| Compound | Space group | System | Functional | Result |
|---|---|---|---|---|
| Ca2VO3 | C2/m | - | r2SCAN+rVV10 | theoretical largest Eg near the Fermi energy 1.494 eV; theoretical ε(lowest unoccupied) − ε(highest occupied) 1.494 eV |
| Rb4Hg2O | C2/m | (110) surface, 4.1 Å film | GGA-PBEsol | surface energy per unit area 0.21 J/m^2 |